Computed values

LAK on r2SCAN geometries predicts that a Ga atom (with a share of the trapped electrons; neighbours O at 1.86, 1.88 and 2.01 Å; nearest metal In at 2.70 Å; 1.6 Å from the defect) at an O vacancy (charge 0; the missing O was bonded to 1 In and 2 Ga; nearest metals Ga at 1.6 Å, In at 1.6 Å, Ga at 2.7 Å, Ga at 3.0 Å and In at 3.2 Å) in amorphous In-Ga oxide (In:Ga = 1:1) (remark: such values missed their lab check; a learned potential made the glass) has a NQCC C_Q for Ga-71 of -23.4 MHz and an EFG asymmetry parameter η of 0.77.
scalar-relativistic MP2 gives an isolated pair of neutral Ti and Sr atoms (lowest electronic state found, relative to the separate atoms) (remark: not checked against measurements) a pair interaction energy at an interatomic distance of 0.9 Å of 199.7 eV, a pair interaction energy at an interatomic distance of 1 Å of 129.6 eV, a pair interaction energy at an interatomic distance of 1.1 Å of 84.89 eV, a pair interaction energy at an interatomic distance of 1.2 Å of 55.87 eV, a pair interaction energy at an interatomic distance of 1.3 Å of 37.08 eV and a pair interaction energy at an interatomic distance of 1.4 Å of 24.76 eV.